First-principles data

Within AMSET without the carriers' screening of phonons (r²SCAN's bands fitted to HSE06's, with spin-orbit coupling), AgInTeSe [I212121] (temperature: 300, bands: hse06, carriers: electrons, doping: 19) is found to have an AMSET thermopower at n = 10¹⁹ cm⁻³ and T = 300 K of -72 μV/K, a maximum n-type power factor at 300 K (AMSET) of 4.3 μW/(cm K²), an n-type PF_max at 300 K (AMSET, best axis) of 4.5 μW/(cm K²), an AMSET n-type PF_best/PF_worst at 300 K and the optimal doping for the best axis of 1.1 and a maximum figure of merit zT under electron doping at 300 K using an assumed lattice thermal conductivity of 0.12. Cd3BeTe4 [I-42m, no. 121] (temperature: 300, bands: hse06, carriers: electrons, doping: 19) was studied in AMSET (r²SCAN's bands fitted to HSE06's, with spin-orbit coupling), where its AMSET thermopower at n = 10¹⁹ cm⁻³ and T = 300 K equals -95 μV/K, its maximum n-type power factor at 300 K (AMSET) equals 6.8 μW/(cm K²), its n-type PF_max at 300 K (AMSET, best axis) equals 7.0 μW/(cm K²), its AMSET n-type PF_best/PF_worst at 300 K and the optimal doping for the best axis equals 1.1 and its maximum figure of merit zT under electron doping at 300 K using an assumed lattice thermal conductivity equals 0.17.